Computed values

individual Cu ad-atom on Cu(100) whose topmost layer has one in four atoms replaced by Zn
functional: r²SCAN+rVV10
remark: the added element's arrangement is assumed
nearest-neighbour distance to Cu at the saddle point for the most facile hop: 2.28 Å
adatom z coordinate at the saddle point of the easiest hop, with the clean surface's topmost atom at z = 0: 1.83 Å
q_Bader at the saddle point of the easiest hop: -0.04 e
absolute Hirshfeld spin moment of the adatom at the saddle point of the easiest hop: 0.00 μB

single Cu adatom on a monolayer of Cu adopting the in-plane lattice of Ir(111)
functional: r²SCAN+rVV10
remark: the added element's arrangement is assumed
nearest-neighbour distance to Cu at the saddle point for the most facile hop: 2.28 Å
adatom z coordinate at the saddle point of the easiest hop, with the clean surface's topmost atom at z = 0: 1.68 Å
q_Bader at the saddle point of the easiest hop: -0.01 e
absolute Hirshfeld spin moment of the adatom at the saddle point of the easiest hop: 0.00 μB

Ru adatom on a pseudomorphic monolayer of Cu on Ru(0001)
functional: r²SCAN+rVV10
remark: the added element's arrangement is assumed
nearest-neighbour distance to Cu at the saddle point for the most facile hop: 2.35 Å
adatom z coordinate at the saddle point of the easiest hop, with the clean surface's topmost atom at z = 0: 1.67 Å
q_Bader at the saddle point of the easiest hop: 0.00 e
absolute Hirshfeld spin moment of the adatom at the saddle point of the easiest hop: 2.48 μB

single Ru atom adsorbed on a pseudomorphic Cu bilayer on Co(0001)
functional: RPBE
remark: the added element's arrangement is assumed
nearest Cu neighbor distance at the minimum-energy binding site: 2.41 Å
adsorption height at the most stable site, measured from the clean surface's topmost atom: 1.87 Å
Bader charge in the ground-state adsorption site: 0.00 e
absolute value of the Hirshfeld-projected spin moment on the adatom, most stable site: 2.10 μB